formula; symmetry; system; method; remark; result; expt.
hexagonal W₂MoN₃; P6̄m2, #187; neutral missing tungsten atom (v_W), 24-site supercell, all Δμ = 0 relative to the elemental phases; PET-OMat-S (machine-learned potential); -; defect formation energy -1.38 eV; -
(1 1 0)-oriented GaSb-I surface; -; 4.3 Å thin film; LAK; -; ionization potential 4.90 eV; ionisation energy 4.76 eV (single crystal, (110) face, photoelectric threshold)
orthorhombic ordered GeS₀.₅Se₀.₅; Pmc2₁, #26; 2D sheet, 2-layer stack; rev-vdW-DF2; doubtful; electron affinity 3.63 eV; -
monoclinic PdIrCo₃; P2/m, #10; -; PBEsol; -; volume 12.3 Å³ per atom; -
cubic VNiSi; F4̄3m, #216; neutral vanadium antisite on the nickel site, 24-site supercell, all Δμ = 0 relative to the elemental phases; WC; doubtful: it includes the strain energy of another functional's geometry; defect formation energy 0.66 eV; -
(0001)-oriented corundum-type Ga₂O₃ surface; -; 9.1 Å thin film; revTPSS; doubtful: it includes the strain energy of another functional's geometry; surface energy 1.06 J/m²; -
tetragonal BaTiSO₂; P4/mmm, #123; -; BLYP; -; calculated band gap 0.65 eV; -
tetragonal Zn₃P₂S₈; P4̄n2, #118; aluminum substitutional on zinc (Al_Zn) (site 2 of 2), 1 in every 6 substituted; PBE; -; substitution energy 0.80 eV; -